Simulation summary

[PBEsol on r2SCAN geometries] CoSi2 in Fm-3m, Hf migration by the vacancy mechanism, starting from Hf on Co's site and a vacancy of Co, whose lowest pair has Hf moved to Si's site (remark: not checked against measurements; a structure wasn't relaxed in its final electronic state; the host rearranges differently round the pair and the lone vacancy): solute–vacancy binding energy (positive = attractive) = 1.21 eV
[ωB97X-D3(BJ)] the product complex of the gas-phase ligand exchange InH(CH3)2 + AlH3 → InH2(CH3) + AlH2(CH3), singlet: r_In–C (bond cleaved in the reaction) = 4.08 Å, Mayer bond order for the indium–carbon bond that undergoes cleavage in the reaction = 0.00, r_Al–H (bond cleaved in the reaction) = 3.75 Å, Mayer bond order for the aluminum–hydrogen bond that undergoes cleavage in the reaction = 0.00, r(In–H) for the bond made in the reaction = 1.71 Å, Mayer bond order of the In–H bond formed in the reaction = 0.95
[TASK] an O vacancy with added F near the interface of GeO2 on Ge(001), 0.4 Å into the amorphous GeO2 from interface 1 (remark: one site in one model; a metastable level in HSE06; the same calculation in HSE06 missed its lab check): (+1/0) charge transition level above the Ge VBM = 0.66 eV, (0/-1) charge transition level above the Ge VBM = 0.44 eV
[r2SCAN+rVV10] bare Mo(110), band of the rock of CH2 bonded to C and Ru (mixed with the rock of CH3 bonded to C; the lower in wavenumber of 2 such; one mode per cell) at the reacting site after the step Ru(dmbd)(CO)3 → Ru(dmbd)(CO)2* + CO* (dmbd = 2,3-dimethylbutadiene), 1.1 nm² cell (remark: not checked against measurements; the product may have lower forms): IR intensity per cell with the field normal to the surface = 1.3 km/mol
[DFT-r2SCAN] hexagonal GaN, F at the N position neighboring P at the N position, charge +2, Cs symmetry, local vibrational mode: the highest of 4, in a phonon gap (remark: its lab check passed, but had no case like this): harmonic frequency ω = 518 cm^-1, harmonic vibrational frequency (72-site supercell, single k-point) = 514 cm^-1, harmonic vibrational wavenumber after ¹⁴N → ¹⁵N isotopic substitution of one N atom near the defect = 514 cm^-1
[r2SCAN+rVV10] ScF₃(100) at its fivefold site, ligand transfer F* + In(CH3)3 → CH3* + InF(CH3)2, which hands CH3 to a top Sc atom (originally bonded to 5 F), 1.62 nm² cell (remark: the product has a lower form): length of the newly formed C-Sc bond in the product = 2.17 Å
[harmonic transition-state theory on optB88-vdW//rev-vdW-DF2] Si₂Cl₆* → 2 SiCl₃* on Si-terminated Mo₃Si(110) with 3.0 N(CH₃)₂/nm² preadsorbed, 1.35 nm² cell (remark: the same calculation in rev-vdW-DF2 missed its lab check on clean surfaces' barriers; the layer rearranges into a higher form than its reference, and a lower one may exist; no saddle was found on the path; may be too fast, as any rise to the separated fragments isn't counted): log10 of the forward rate coefficient in s⁻¹ at 200 °C = 1.6, log10 of the forward rate coefficient in s⁻¹ at 300 °C = 3.6, log10 of the forward rate coefficient in s⁻¹ at 400 °C = 4.9, log10 of the reactive sticking coefficient at 300 °C, neglecting site blocking by the layer = -8.1
[r2SCAN on r2SCAN+rVV10 geometries] dried a-SiO₂ slab with a free OH coverage of 1.4 nm⁻² and strained Si exposed at the surface, O atom (bonded to C; one of 2 alike) of intact adsorbed CoCp(CO)2, coverage 0.69 per nm² (remark: one small patch, and a learned potential made the glass; the surface is metastable, as it has a lower form; at best metastable, as a reacted form is lower): atoms-in-molecules (AIM) charge on O in the ground state = -1.13 e, Bader atomic charge q(O) in the core-hole final state, hole charge counted = -0.67 e, number of electrons gained by the adsorbate on core-hole formation from Bader analysis, which overestimates the charge transfer = 0.17